Computed values

formula; symmetry; case; method; surface energy [J/m²]
W3CrB4; Imm2; (100) surface, 4.6 Å film; SevenNet-0 (machine-learned potential); 3.1
BGaInP₃; Cm, monoclinic; (010) surface plane, 7.3 Å thick; PET-OMAD-S+D3(BJ) (machine-learned potential); 1.1
molybdenum diphosphide; Cmc2₁, orthorhombic; (100) surface plane, 6.2 Å thick; PET-OMAD-S (machine-learned potential); 2.4
Pb5S3SeTe; Imm2; (100) surface, 4.3 Å film; DFT-PBEsol; 0.2